1. gas-phase reaction In(thd) → In + thd, thd: 2,2,6,6-tetramethyl-3,5-heptanedionato: PBE0-D3(BJ) interatomic distance from indium to the oxygen atom of the leaving ligand in the reactant 2.225 Å, overall Wiberg-Mayer bond order between the leaving ligand and the rest of the complex 0.86, atoms-in-molecules (AIM) charge on the leaving ligand in the reactant -0.75 e, vertical electronic dissociation energy (unrelaxed fragments) 443 kJ mol⁻¹
2. gas-phase reaction InF3(thf) → InF3 + THF, thf: tetrahydrofuran: PBE0-D3(BJ) interatomic distance from indium to the oxygen atom of the leaving ligand in the reactant 2.200 Å, overall Wiberg-Mayer bond order between the leaving ligand and the rest of the complex 0.34, relaxed force constant of the cleaved bond, before cleavage 109 N/m, atoms-in-molecules (AIM) charge on the leaving ligand in the reactant 0.11 e, vertical electronic dissociation energy (unrelaxed fragments) 145 kJ mol⁻¹
3. gas-phase reaction InMe2(OiPr) → InMe2 + OiPr: PBE0-D3(BJ) interatomic distance from indium to the oxygen atom of the leaving ligand in the reactant 2.009 Å, overall Wiberg-Mayer bond order between the leaving ligand and the rest of the complex 0.75, relaxed force constant of the cleaved bond, before cleavage 260 N/m, atoms-in-molecules (AIM) charge on the leaving ligand in the reactant -0.68 e, vertical electronic dissociation energy (unrelaxed fragments) 349 kJ mol⁻¹